Calculated properties

the reaction MoCp2Cl2* → MoCp2Cl* + Cl* on Mo(110) precovered with 11.4 H per nm², 1.75 nm² cell by harmonic transition-state theory on optB88-vdW//rev-vdW-DF2 (remark: the same calculation in rev-vdW-DF2 missed its lab check on clean surfaces' barriers; any barrier to entering the layer is left out; may be too fast, as any rise to the separated fragments isn't counted) -> log10(reaction probability per collision from the gas) at 300 °C, site blocking by the layer ignored 0.0
β-Si3N4(0001) carrying 6.0 F nm⁻² and 6.0 NH nm⁻², C atom (bonded to 3 H and C; 2.6 Å above the adsorbate-free surface's top heavy atom; one of 2 alike) of intact adsorbed AlEt3, 0.67 nm⁻² coverage by HSE06 ΔSCF on r2SCAN+rVV10 geometries (remark: its lab check passed, but had no case like this; at best metastable, as a reacted form is lower) -> C 1s core-level binding energy (CLBE, from the surface's pre-adsorption vacuum level, aligned to one measured peak) 289.19 eV
amorphous ZnSnO3, one H2 molecule by transition-state theory on r2SCAN on r2SCAN+rVV10 geometries (remark: not checked against measurements; a learned potential made the glass; for the intact gas, which may also react with the glass; uncertain by an order of magnitude or more; a real film may be far more permeable; in some cells one of the path's saddles is unconfirmed, so the barrier may be too low, or a lower path may be missing, or the gas reacts beyond the saddle, or the energy may include a settling of the glass) -> log10 of the permeability coefficient in mol/(m·s·Pa) at infinite dilution and 25 °C, median over 3 simulation cells -46.3, log10 of the permeability coefficient in mol/(m·s·Pa) at infinite dilution and 200 °C, median over 3 simulation cells -34.3, log10 of the permeability coefficient in mol/(m·s·Pa) at infinite dilution and 400 °C, median over 3 simulation cells -28.2
AlN(10-10) with all Al on-top sites singly occupied by NH2 and all N on-top sites by H, band of the Al-N stretch of NH2 bonded to Al (the higher in wavenumber of 2 such; one mode per cell) at the reacting site before the step N-H* + HfCl4 → N-HfCl3* + HCl, lateral cell size 0.9 nm² by rev-vdW-DF2 (remark: less sure, as it couples to atoms that were held) -> wave number (harmonic) 744 cm^-1
a-InGaO (In:Ga = 1:5), O atom (bonded to 3 Ga; 2.07 Å from the defect) at an O vacancy holding two H (charge +2; as one H on metal and a hydroxyl; the missing O was bonded to 3 Ga; nearest metals Ga at 1.9 Å, Ga at 1.9 Å, Ga at 3.1 Å, Ga at 3.8 Å and Ga at 3.9 Å) by HSE06 on r2SCAN geometries (remark: such values missed their lab check; a learned potential made the glass) -> ¹⁷O C_Q 2.60 MHz
bond-breaking step IrH(PF3)4* → Ir(PF3)4* + H* on nitrogen-precovered iridium (111), 3.7 N nm⁻², simulation cell of 1.61 nm² in the surface plane by rev-vdW-DF2 (remark: the barrier may be too low, as DFT didn't follow the whole path) -> Ir-H bond length in the transition state (breaking bond) 2.32 angstrom, rigid-slab imaginary frequency at the first-order saddle point, given as a positive number 497 cm^-1, transition-state net Bader charge of the adsorbate 0.03 e, ΔZPE‡ (forward) -0.06 eV
cubic diamond (carbon), O-Mg pair (O_C–Mg_C), net charge 0, S = 1 spin state, roughly Cs-symmetric by r2SCAN on HSE06 geometries (remark: such values missed their lab check; the ground state is unsure; not corrected for spin contamination) -> DSS -3163 MHz, unsigned ZFS E value (electron spin dipolar term only) 232 MHz
gaseous SnMe3(CH2Ph), name: (benzyl)trimethyltin by G0W0@ωB97X-D3(BJ)//ωB97X-D3(BJ) (remark: not checked against measurements) -> negative of the energy of occupied level 2 relative to vacuum, counted from the highest, degenerate levels grouped 9.0 eV, negative of the energy of occupied level 3 relative to vacuum, counted from the highest, degenerate levels grouped 10.1 eV, negative of the energy of occupied level 4 relative to vacuum, counted from the highest, degenerate levels grouped 10.5 eV, negative of the energy of occupied level 5 relative to vacuum, counted from the highest, degenerate levels grouped 12.0 eV, negative of the energy of occupied level 6 relative to vacuum, counted from the highest, degenerate levels grouped 12.5 eV, negative of the energy of occupied level 7 relative to vacuum, counted from the highest, degenerate levels grouped 13.3 eV
otherwise H-terminated 4H-SiC(11-20), reaction H(g) + CH3* → CH4(g) (abstraction by a radical) at a surface Si atom, adjacent C-H group, surface supercell of 1.07 nm² by transition-state theory on HSE06-D3(BJ)//r2SCAN+rVV10 with a ωB97M-V cluster correction (remark: r2SCAN+rVV10 missed its lab check on barriers) -> log10 r (r in s⁻¹ per free site), from the gas phase at 1 Torr and 1100 °C 1.1, log10 r (r in s⁻¹ per free site), from the gas phase at 1 Torr and 1350 °C 1.8, log10 r (r in s⁻¹ per free site), from the gas phase at 1 Torr and 1600 °C 2.3
short-circuited TiN(111)/ZrO2(001)/TiN(111) capacitor with a polar Pca2_1 film and Ti-terminated electrodes, 8 cation planes thick, rock-salt TiN strained to fit the film, abrupt single-domain model, polarization counted from cubic fluorite, with 1 O added for each outermost cation at its top interface by r2SCAN+rVV10 (remark: not checked against measurements) -> Δ[(φn,top + φn,bottom)/2] between polarization states (up − down) 0.13 eV, energy difference between polarization states (up minus down) -0.31 J/m^2, top-electrode voltage that equalises the energies of the two polarisation states (to first order) 0.31 V
clean monoclinic HfO2(-111) slab, Cl atom (in Cl3Si; bonded to Si, and to Hf of the surface; Cl-Si 2.15 Å, Cl-surface Hf 2.93 Å) of the adsorbed product of the step SiCl3* → SiCl2* + Cl* (earlier: Si2Cl6 dissociates at its bond to SiCl3; SiCl3 = trichlorosilyl), 0.76 nm⁻² coverage by r2SCAN ΔSCF on r2SCAN+rVV10 geometries (remark: its lab check passed, but had no case like this; the product may have lower forms) -> Cl 2p3/2 core-level binding energy (CLBE, from the surface's pre-adsorption vacuum level, aligned to one measured peak) 204.24 eV
surface step Al(C2H5)2(CH3O)* → Al(C2H5)(CH3O)* + C2H5* on Al-terminated ZrAl3(110) with the D0₂₃ structure by r2SCAN+rVV10//rev-vdW-DF2 (remark: the same calculation in rev-vdW-DF2 missed its lab check) -> activation barrier relative to the adsorbed reactant 0.04 eV, transition-state energy relative to the gas-phase reactant -2.23 eV